DFT results

| Crystal | Space group | Case | Functional | Remark | Principal ⁸⁹Y hyperfine value (smallest in size) [MHz] | Principal ⁸⁹Y hyperfine value (middle in size) [MHz] | Principal ⁸⁹Y hyperfine value (largest in size) [MHz] |
|---|---|---|---|---|---|---|---|
| ZrSiO4 | I41/amd | F on O's site next to Y on Zr's site, charge +1, spin 1/2, about C1 symmetry, nucleus: Y with 7 O at 2.15 to 2.62 Å and 1 F at 2.34 Å, part of the defect, 2.62 Å from the atom with the most spin | hybrid DFT (HSE06) | the isotropic part lacks core polarization | 1.75 | 4.85 | 5.19 |